Relaxed structures from a DFT study of the gas-phase ligand exchange Ta((CH3)3CN)(N(CH3)2)3 + BH3 → TaH((CH3)3CN)(N(CH3)2)2 + BH2N(CH3)2

They can include metastable forms and fragments. Learned potentials proposed many of the starting structures.

An intermediate (1 B, 10 C, 30 H, 4 N and 1 Ta atoms, singlet), relaxed in ωB97X-D3(BJ):
46
pbc="F F F"
Ta -0.074 -0.393 0.495
C 0.349 2.638 -2.188
H 1.417 2.371 -2.159
H 0.159 3.215 -3.108
H 0.132 3.283 -1.323
C -0.518 1.37 -2.14
C -0.206 0.477 -3.351
H -0.834 -0.427 -3.33
H 0.849 0.162 -3.333
H -0.395 1.011 -4.296
C -2.006 1.75 -2.139
H -2.239 2.381 -1.266
H -2.277 2.304 -3.053
H -2.628 0.843 -2.079
N -0.224 0.643 -0.932
C 2.802 -0.867 -0.613
H 2.505 -0.018 -1.242
H 3.059 -1.719 -1.273
H 3.723 -0.59 -0.063
N 1.727 -1.21 0.295
C 2.053 -2.34 1.148
H 2.279 -3.244 0.552
H 2.932 -2.13 1.789
H 1.205 -2.587 1.808
C -2.412 -2.457 1.1
H -3.4 -2.247 0.643
H -2.398 -1.997 2.097
H -2.341 -3.554 1.233
N -1.328 -1.959 0.282
C -1.315 -2.583 -1.032
H -1.232 -3.684 -0.949
H -0.455 -2.233 -1.623
H -2.234 -2.355 -1.609
C 0.101 2.486 1.774
H 0.02 3.067 2.71
H 0.92 2.895 1.163
H -0.835 2.587 1.212
N 0.346 1.072 2.074
C 1.583 0.904 2.84
H 1.524 1.456 3.795
H 2.445 1.275 2.264
H 1.746 -0.158 3.065
B -0.889 0.321 2.652
H -1.417 0.758 3.64
H -1.706 0.336 1.693
H -0.515 -0.854 2.777

The reactants' complex (1 B, 10 C, 30 H, 4 N and 1 Ta atoms, singlet), relaxed in ωB97X-D3(BJ):
46
pbc="F F F"
Ta 0.195 -0.543 0.362
C -2.089 1.332 -2.26
H -2.623 1.266 -1.299
H -2.449 2.224 -2.798
H -2.336 0.441 -2.855
C -0.574 1.411 -2.02
C -0.252 2.623 -1.14
H 0.827 2.664 -0.921
H -0.794 2.568 -0.184
H -0.539 3.557 -1.647
C 0.164 1.544 -3.359
H -0.085 0.708 -4.028
H -0.113 2.487 -3.856
H 1.254 1.536 -3.199
N -0.147 0.184 -1.345
C 2.557 -1.484 1.943
H 1.779 -1.326 2.707
H 3.434 -0.878 2.239
H 2.856 -2.548 1.972
N 2.077 -1.098 0.628
C 3.092 -1.226 -0.404
H 3.951 -0.562 -0.195
H 3.471 -2.264 -0.46
H 2.675 -0.966 -1.386
C -1.23 -2.243 2.374
H -2.151 -1.978 2.926
H -0.379 -1.833 2.94
H -1.141 -3.345 2.373
N -1.26 -1.708 1.024
C -2.396 -2.18 0.251
H -2.4 -3.284 0.187
H -2.355 -1.784 -0.773
H -3.348 -1.863 0.718
C 1.181 1.805 2.037
H 0.973 2.844 1.716
H 1.369 1.824 3.128
H 2.1 1.473 1.534
N 0.074 0.92 1.715
C -1.152 1.329 2.38
H -1.457 2.349 2.077
H -1.024 1.336 3.48
H -1.974 0.641 2.132
B 0.012 -1.176 -2.097
H 0.974 -1.215 -2.841
H -1.02 -1.568 -2.614
H 0.269 -1.993 -1.159
